Calculated properties

Task: estimate the r2SCAN on r2SCAN+rVV10 geometries result for an F atom (bonded to B; one of 2 alike) of intact adsorbed BF3 on Ru(0001) with one hcp-bound O atom per four top-layer Ru atoms (2×2 periodicity) (coverage = 0.99/nm2).
Answer: ground-state QTAIM charge of F -0.84 e, Bader charge on F in the core-hole state, including the charge of the hole -0.01 e and change in adsorbate Bader electron population from the ground state to the core-hole state (overestimates electron transfer) 0.20

Task: estimate the r2SCAN-D4//ωB97X-D3(BJ) result for gaseous SeBr⁺ (triplet, cation of: selenium monobromide) (remark: the singlet is spin-contaminated, so the true gap is probably about twice this).
Answer: Eel(S = 0) − Eel(S = 1) 0.29 eV

Task: estimate the ωB97M-V/SMD//B3LYP-D4 result for the fourth intermediate in the aqueous cleavage of the Si-N bond of Si(NH2)3-NHSi(CH3)3 (a cluster model of SiCN) by H3PO4 (3 further explicit waters, etchant at 1 mol/L, associative path; at this point: adduct).
Answer: Wiberg bond order between the central Si and the leaving N 0.73, intrinsic atomic orbital partial charge on the central silicon atom 1.74 e, q_IAO(leaving N) -1.17 e and WBI(Si–O, new bond) 0.73

Q: What does rev-vdW-DF2 give for atomic P on the Al/Co-terminated CoAl(110) surface (1.5 P atoms/nm², most stable site)?
A: The lowest of the three P normal-mode frequencies in a rigid host is 148 cm⁻¹, the wavenumber ν̃ of the second highest of three localised phosphorus vibrations in a static lattice is 243 cm⁻¹ and the highest of the three vibrational frequencies of P (host atoms fixed) is 349 cm⁻¹.

Q: What does DFT-PBEsol give for CoB [Pnma] (r2SCAN structure, axes b < c < a) (remark: it has a gap, or nearly one, in some functional, so may be no metal)?
A: The ballistic conductance per unit area across the (111) plane is 0.0616 ×10¹⁵ S/m².

Q: What does r2SCAN on r2SCAN+rVV10 geometries give for the reaction Si-H + NH3 → Si-NH2 + H2 of one molecule with one Si-H bond in a-SiC:H (42 at.% H, Si40C44H60) (r(Si–H) = 1.5 Å, one bond selected for low E_product, attacked Si CN = 1 (H) + 3 (C), leaving H CN = 1 (Si)) (remark: barely checked against measurements; the glass is a bond-switching model; other bonds change too; probably about 0.2 eV too low, to judge by coupled cluster on molecules)?
A: The saddle-point energy (isolated molecule + pristine glass taken as zero) is 1.96 eV.

Q: What does harmonic transition-state theory on RPBE//rev-vdW-DF2 give for the reaction SiHOH* → SiOH* + H* on Si-terminated tetragonal WSi2(112) (remark: the barrier may be too low, as DFT didn't follow the whole path)?
A: The log10 kf(200 °C) in s⁻¹ is 6.3, the log10 kf(300 °C) in s⁻¹ is 7.5, the log10 kf(400 °C) in s⁻¹ is 8.3 and the log10(k_rev/s⁻¹) at 300 °C, per site at unit coverages is 5.6.

Q: What does BEEF-vdW on rescaled rev-vdW-DF2 geometries give for C in place of one Al atom 1.1 Å below the Al-terminated Al3Ti(110) surface (C relaxes off the site) (remark: the same calculation in rev-vdW-DF2 missed its lab check on pure metals)?
A: The substitutional defect formation energy (μ_C from gaseous CH4 minus 2 H2, μ_Al from bulk solid Al) is 3.50 eV and the seg. energy (ref. like site at depth 4.0 Å, negative favors this site) is 0.09 eV.

Task: estimate the r2SCAN on r2SCAN+rVV10 geometries result for a surface O atom (bonded to H and Si, and to B of the adsorbate; donating an H bond to O; 0.1 Å below the adsorbate-free surface's top heavy atom) beside intact adsorbed BH3 on a-SiO2 with OH coverage of 4.1 nm⁻² (coverage = 0.69/nm2) (remark: one small patch, and a learned potential made the glass; the surface is metastable, as it has a lower form; at best metastable, as a reacted form is lower).
Answer: ground-state QTAIM charge of O -1.53 e and Bader charge on O in the core-hole state, including the charge of the hole -0.90 e

Task: estimate the DFT-HSE06 result for Fe on Si's site in β-Si3N4 [P63/m] (charge -2, spin 2, about Cs symmetry, nucleus: Si with 4 N at 1.65 to 1.76 Å, 3.02 Å from the atom with the most spin, mean of 2 alike) (remark: the isotropic part lacks core polarization).
Answer: ²⁹Si isotropic hyperfine coupling constant -1.31 MHz and ²⁹Si anisotropic HFCC A_aniso (A∥ = A_iso + 2A_aniso) -0.58 MHz

Q: What does r2SCAN+rVV10 give for the reaction [C4H9O3P]H* + Ru(EtCp)2 → [C4H9O3P]Ru(EtCp)* + EtCpH (Ru(EtCp)2 = bis(ethylcyclopentadienyl)ruthenium) at a full inhibitor layer of butylphosphonic acid (bound by BuPO3H2 + OH* → PC4H10O3* + H2O; 3.3 per nm²), less one molecule per cell, on amorphous HfO2 with 6.7×10¹⁴ OH/cm² (1.19 nm² of surface per supercell) (remark: not checked against measurements; one patch of a glass that a learned potential made)?
A: The final-state energy with products adsorbed, relative to reactants at infinite separation is 0.59 eV and the reaction energy from the separated reactants to the separated products is 1.43 eV.

Task: estimate the rev-vdW-DF2 result for an adlayer of CN on Si-terminated HfSi(210) (axes b < c < a) (1.07 nm² cell) (remark: the surface itself rearranges).
Answer: WF at 6.5 per nm² 6.02 eV and mean net charge per adsorbate from Bader analysis, coverage 6.5 per nm² -1.09 e